Calculated properties

r2SCAN+rVV10 gives the (001) surface plane of natroxalate (NaCO₂) (15.6 Å film) (remark: doubtful: it includes the strain energy of another functional's geometry) a surface energy γ of 2.01 J/m2.